With PBEsol on rescaled r2SCAN geometries, we obtain for a freestanding (10-11) thin film (t = 0.78 nm) of tantalum disilicide [P6222] (20 atomic planes, both surfaces truncated at the Si plane 0.67 Å above the next Si plane) (remark: not checked against measurements) an energy per atom relative to the bulk crystal at 0 K (excess atoms referenced to diamond-structure Si) of 0.507 eV atom⁻¹ and a surface energy per nominal area at 0 K (excess atoms referenced to diamond-cubic Si) of 2.20 J/m^2.